Calculations on CsKTl$_{2}$Te$_{2}$ [#164] with r²SCAN+rVV10 yield a m$_{e}$* in the ab plane of 0.36 mₑ and a m$_{e}$* along c of 1.0 mₑ. With r²SCAN+rVV10, we obtain for YICl$_{2}$ [#12] a m$_{e}$* along [101] of 0.76 mₑ, an electron effective mass m$_{e}$* along the b direction of 0.81 mₑ and an effective mass of electrons at an angle of 3° to [10$\bar{1}$] of 2.5 mₑ. Calculations on BaNb$_{2}$N$_{4}$ [#9] with DFT (r2SCAN) yield an electron effective mass m$_{e}$* along the b direction of 1.3 mₑ, an electron mass in a direction 13° away from the perpendicular to the b–c plane of 1.6 mₑ and an effective mass m$_{n}$* for electrons 13° away from the c axis of 4.0 mₑ. With DFT (r2SCAN), we obtain for Na$_{3}$EuF$_{7}$ [#8] an effective mass m$_{n}$* for electrons 7° away from the a axis of 10 mₑ, an electron effective mass m$_{e}$* along the b direction of 14 mₑ and an electron effective mass at 7° from c* of 21 mₑ. Calculations on Cs$_{4}$(SH)$_{2}$Se [#139] with r²SCAN+rVV10 yield a m$_{e}$* in the ab plane of 0.53 mₑ and a m$_{e}$* along c of 0.52 mₑ. With r²SCAN+rVV10, we obtain for C$_{30}$H$_{22}$N$_{6}$ [#2] an effective mass of electrons at an angle of 13° to [011] of 10 mₑ and an effective mass of electrons at an angle of 15° to [101] of 25 mₑ. With DFT (r2SCAN), we obtain for Li$_{2}$Cu$_{2}$ThSe$_{4}$ [#12] a m$_{e}$* along c of 0.43 mₑ, an electron effective mass m$_{e}$* along the b direction of 0.66 mₑ and a m$_{e}$* (⊥ bc) of 22 mₑ. Calculations on NaNpF5 [C2/c] with DFT (r2SCAN) yield a m$_{e}$* along c of 4.4 mₑ. Calculations on RbAgBrCl [#63] with r²SCAN+rVV10 yield a m$_{e}$* along c of 0.35 mₑ, an electron mass parallel to the a-axis of 0.38 mₑ and an electron effective mass m$_{e}$* along the b direction of 0.39 mₑ. Calculations on Y$_{9}$AlSi$_{3}$S$_{21}$ [#146] with DFT (r2SCAN) yield a m$_{e}$* in the ab plane of 1.0 mₑ and a m$_{e}$* along c of 0.89 mₑ. With r²SCAN+rVV10, we obtain for C$_{22}$H$_{24}$N$_{2}$O$_{18}$ [#2] a conduction-band effective mass at 3° to the b direction of 1.6 mₑ and an electron mass in a direction 12° away from the perpendicular to the b–c plane of 23 mₑ. Calculations on Cs$_{2}$KTiF$_{6}$ [#71] with r²SCAN+U yield an electron mass parallel to the a-axis of 14 mₑ and an electron effective mass m$_{e}$* along the b direction of 17 mₑ. With r²SCAN+U, we obtain for Rb$_{2}$VO(P$_{2}$O$_{7}$) [#19] an electron effective mass m$_{e}$* along the b direction of 42 mₑ. Calculations on Ca$_{2}$WN$_{3}$ [#2] with DFT (r2SCAN) yield an effective mass of electrons at an angle of 20° to [1$\bar{1}$$\bar{1}$] of 0.70 mₑ, an effective mass m$_{n}$* for electrons 22° away from the a axis of 0.99 mₑ and an effective mass of electrons at an angle of 20° to [11$\bar{1}$] of 1.1 mₑ. Calculations on CuTeF$_{6}$ [#2] with DFT (r2SCAN) yield an effective mass m$_{n}$* for electrons 16° away from the c axis of 0.83 mₑ and an effective mass m$_{n}$* for electrons 16° away from the a axis of 0.96 mₑ. With r²SCAN+U, we obtain for Na3CoPd3O8 [C2/m] an effective mass m$_{n}$* for electrons 4° away from the a axis of 0.86 mₑ, an electron effective mass m$_{e}$* along the b direction of 1.4 mₑ and an electron effective mass at 4° from c* of 1.4 mₑ. Calculations on Sr3MgGe2 [Ibam] with DFT (r2SCAN) yield a m$_{e}$* along c of 0.29 mₑ, an electron mass parallel to the a-axis of 0.41 mₑ and an electron effective mass m$_{e}$* along the b direction of 0.52 mₑ. Calculations on K$_{2}$Mo$_{4}$O$_{13}$ [#2] with DFT (r2SCAN) yield a conduction-band effective mass at 16° to the b direction of 7.9 mₑ and an effective mass of electrons at an angle of 15° to [101] of 20 mₑ. With r²SCAN+U, we obtain for Co$_{2}$IO$_{6}$ [#10] an electron effective mass at 12° from c* of 1.9 mₑ and an effective mass m$_{n}$* for electrons 12° away from the a axis of 17 mₑ. Calculations on CsK$_{2}$CoH$_{6}$ [#148] with DFT (r2SCAN) yield a m$_{e}$* in the ab plane of 0.67 mₑ and a m$_{e}$* along c of 0.72 mₑ. With r²SCAN+rVV10, we obtain for FrSbO$_{3}$ [#148] a m$_{e}$* in the ab plane of 0.34 mₑ and a m$_{e}$* along c of 0.42 mₑ. With DFT (r2SCAN), we obtain for Cu$_{2}$As$_{2}$O$_{7}$ (copper diarsenate) [#12] an electron effective mass m$_{e}$* along the b direction of 2.5 mₑ, an electron mass in a direction 21° away from the perpendicular to the b–c plane of 6.2 mₑ and an effective mass m$_{n}$* for electrons 21° away from the c axis of 20 mₑ. Calculations on La$_{3}$NSe$_{3}$ [#62] with r²SCAN+rVV10 yield an electron effective mass m$_{e}$* along the b direction of 0.39 mₑ, a m$_{e}$* along c of 0.75 mₑ and an electron mass parallel to the a-axis of 0.81 mₑ. Calculations on CsTlB$_{2}$Cl$_{8}$ [#148] with r²SCAN+rVV10 yield a m$_{e}$* in the ab plane of 0.89 mₑ and a m$_{e}$* along c of 2.5 mₑ. Calculations on Cu$_{2}$CoB$_{2}$O$_{6}$ [#14] with r²SCAN+U yield an effective mass of electrons at an angle of 9° to [101] of 6.0 mₑ and an effective mass m$_{n}$* for electrons 25° away from the a axis of 14 mₑ. With DFT (r2SCAN), we obtain for Rb$_{2}$Th(AsO$_{4}$)$_{2}$ [#14] an electron effective mass m$_{e}$* along the b direction of 0.54 mₑ, an effective mass m$_{n}$* for electrons 3° away from the c axis of 0.55 mₑ and an electron mass in a direction 3° away from the perpendicular to the b–c plane of 0.60 mₑ. Calculations on KIrCl4 [C2/c] with r²SCAN+rVV10 yield an electron effective mass m$_{e}$* along the b direction of 3.1 mₑ, an effective mass m$_{n}$* for electrons 7° away from the a axis of 3.6 mₑ and an electron effective mass at 7° from c* of 8.4 mₑ. With r²SCAN+rVV10, we obtain for Cm$_{2}$PoS$_{2}$ [#164] a m$_{e}$* in the ab plane of 1.3 mₑ and a m$_{e}$* along c of 1.6 mₑ. With DFT (r2SCAN), we obtain for Mg$_{3}$As$_{2}$ (trimagnesium diarsenide) [#167] a m$_{e}$* in the ab plane of 0.63 mₑ and a m$_{e}$* along c of 0.42 mₑ. Calculations on Sr$_{2}$SnS$_{3}$F$_{2}$ [#62] with DFT (r2SCAN) yield an electron mass parallel to the a-axis of 0.68 mₑ, a m$_{e}$* along c of 0.79 mₑ and an electron effective mass m$_{e}$* along the b direction of 1.5 mₑ. With DFT (r2SCAN), we obtain for Ac$_{2}$SbH$_{3}$ [#12] an electron effective mass at 3° from c* of 0.36 mₑ, an electron effective mass m$_{e}$* along the b direction of 0.42 mₑ and an effective mass m$_{n}$* for electrons 3° away from the a axis of 0.68 mₑ. Calculations on Li$_{2}$MnPoO$_{6}$ [#34] with DFT (r2SCAN) yield a m$_{e}$* along c of 1.6 mₑ, an electron effective mass m$_{e}$* along the b direction of 2.6 mₑ and an electron mass parallel to the a-axis of 3.9 mₑ.